Within r2SCAN with HSE06 band edges, Y on Zr's site in ZrO2 (P42/nmc) (remark: less sure for a partly filled d or f shell; the host's gap may be too narrow; the carriers probably lie mostly on the host's atoms; this method missed its lab check) is found to have a (−1/+1) CTL above the VBM of 1.36 eV and a (−1/+1) CTL below the CBM of 4.34 eV.

Within HSE, a Li–Sc defect pair (Li<sub>Al</sub>–Sc<sub>Al</sub>) in wurtzite AlN (P6<sub>3</sub>mc) (charge 0, spin 1, about Cs symmetry, nucleus: Al with 4 N at 1.87 to 1.89 Å, 1.89 Å from the atom with the most spin, mean of 2 alike) (remark: the isotropic part lacks core polarization) is found to have an a<sub>iso</sub>(²⁷Al) of -13.0 MHz and a ²⁷Al anisotropic hyperfine constant b (A∥ = a + 2b) of 0.59 MHz.

Within r²SCAN, an O atom (bonded to 2 In, 1 Ga and 1 Zn at 1.89 to 2.23 Å) in amorphous 4:1:1 indium-gallium-zinc oxide (defect-free, quenched sample 7) (remark: such values missed their lab check; a learned potential made the glass) is found to have an electric quadrupole coupling constant C_Q of the O-17 nucleus of -1.84 MHz and an asymmetry parameter of the nuclear quadrupole interaction of 0.24.

Within ωB97M-V/SMD//B3LYP-D4, the aqueous cleavage of the Ge-Ge bond of Ge(OGeH3)2(GeH3)-GeH3 (a cluster model of germanium under its native oxide) by HF (3 further explicit waters, etchant at 1 mol/L, associative path) (remark: this method missed its lab check; rough, as its top isn't a saddle; ωB97M-V's barriers for Ge and SiGe are far above those from measured etch rates) is found to have a Gibbs free energy barrier at 25 °C (largest rise from the reactants or any preceding minimum) of 123.8 kJ/mol, a log10 of the Eyring rate constant per bond (s⁻¹) at 25 °C and 1 M etchant of -8.9 and a decimal logarithm of the second-order Eyring rate coefficient per bond in dm³ mol⁻¹ s⁻¹ at 25 °C and infinite dilution of -8.9.

A surface Si atom (bonded to H and 2 Si, and to O of the adsorbate; 0.2 Å above the adsorbate-free surface's top heavy atom; one of 2 alike) beside reacted N2O (split into N2 (with no bond to the surface) and O (on Si)) on Si(110):H with a single H on every topmost Si atom (coverage 0.80 per nm²) was studied in HSE06 ΔSCF on r2SCAN+rVV10 geometries (remark: other products may be lower), where its Si 2p3/2 core-level binding energy (CLBE, from the surface's pre-adsorption vacuum level, aligned to one measured peak) equals 104.95 eV and its binding energy offset of the silicon 2p3/2 photoemission peak from the substrate's own peak equals 0.99 eV.

Within ωB97M-V//ωB97X-D3(BJ), the product complex for the gas-phase ligand-exchange reaction MoOCl<sub>4</sub> + Ga(CH<sub>3</sub>)<sub>3</sub> → MoO(CH<sub>3</sub>)Cl<sub>3</sub> + Ga(CH<sub>3</sub>)<sub>2</sub>Cl (singlet) (remark: not checked against measurements) is found to have a relative enthalpy at 298 K (vs. separated reactants) of -138.3 kJ/mol.

Vanadium incorporated on the Al sublattice in zincblende AlAs (F-43m) (in its lowest form at each charge) was studied in r²SCAN (remark: not checked against measurements), where its relaxation volume in charge state 0 equals 2.1 Å³, its slope of the defect formation energy versus biaxial strain in the (001) plane (tensile positive) for charge state 0 equals -11 meV/% and its ∂E<sub>form</sub>/∂ε for [110] uniaxial loading with free lateral relaxation, tensile strain positive, charge 0 equals -5 meV/%.

the reaction Mo(PhMe)2* → Mo(cyclo[C(CH2)CHCHCHCHCH])(PhMe)* + H* on Mo(110) precovered with 9.1 CO per nm² (1.75 nm² cell) was studied in RPBE//rev-vdW-DF2, where its E<sub>TS</sub>(covered) − E<sub>TS</sub>(clean), both relative to the gas phase equals 1.18 eV.